Compound, Symmetry, Case, Functional, Result
AgCu3Al6, P3m1, -, HSE06, density of states N(E) averaged over approximately E_F ± 0.4 eV 0.238 states/eV per atom
Zr8C3N4O, R-3m, "boron substitutional on carbon, substitution level 1/6", HSE06, density of states N(E) averaged over approximately E_F ± 0.4 eV 0.217 states/eV per atom
TaS2, R-3m, -, vdW-DF-cx, density of states N(E) averaged over approximately E_F ± 0.4 eV 0.474 states/eV per atom
Pt4NiCu11, Fmmm, -, HSE06, density of states N(E) averaged over approximately E_F ± 0.4 eV 0.348 states/eV per atom
Chevrel phase CaMo6Se8, -, "phosphorus substitutional on selenium (next to 1 Ca and 3 Mo), substitution level 1/16", GFN1-xTB (tight binding), density of states N(E) averaged over approximately E_F ± 0.4 eV 0.765 states/eV per atom
TaWSSe3, P3m1, -, rVV10, density of states N(E) averaged over approximately E_F ± 0.4 eV 0.379 states/eV per atom
IrCu8, I4/mmm, "neutral iridium-on-copper antisite (next to 11 Cu and 1 Ir), 27-atom host supercell", PBEsol, density of states N(E) averaged over approximately E_F ± 0.4 eV 0.569 states/eV per atom
LaYBC2, I4mm, -, r²SCAN+SOC, density of states N(E) averaged over approximately E_F ± 0.4 eV 0.282 states/eV per atom
MgPt2, I41/amd, "neutral Mg-on-Pt antisite (next to 4 Mg and 8 Pt), 24-atom cell", HSE06, density of states N(E) averaged over approximately E_F ± 0.4 eV 0.307 states/eV per atom
Mg3HfPd4, P4/mmm, "neutral magnesium-on-palladium antisite (next to 8 Mg and 6 Pd), 32-atom host supercell", PBEsol, density of states N(E) averaged over approximately E_F ± 0.4 eV 0.473 states/eV per atom
tetragonal YC2, I4/mmm, "hafnium substitutional on yttrium, substitution level 1/8", vdW-DF3-opt2, density of states N(E) averaged over approximately E_F ± 0.4 eV 0.268 states/eV per atom
InSb4Te7, P-3m1, "neutral B interstitial, 36-atom cell", LDA, density of states N(E) averaged over approximately E_F ± 0.4 eV 0.233 states/eV per atom
Co2NiCu3, P3m1, -, TM, density of states N(E) averaged over approximately E_F ± 0.4 eV 0.785 states/eV per atom; spin polarization P close to the Fermi level -42.40 %; maximum spin magnetic moment on a single atom 1.736 μB
AgSn2Sb, R-3m, "Pb substituting for Sn, 1 in 14", r²SCAN, density of states N(E) averaged over approximately E_F ± 0.4 eV 0.426 states/eV per atom
PtCu6Zn, P4/mmm, "neutral platinum vacancy, 32-atom host supercell", MS-B86bl, density of states N(E) averaged over approximately E_F ± 0.4 eV 0.323 states/eV per atom
CaPt2B2C, I4/mmm, "neutral C-on-B antisite, 30-atom cell", LDA, density of states N(E) averaged over approximately E_F ± 0.4 eV 0.189 states/eV per atom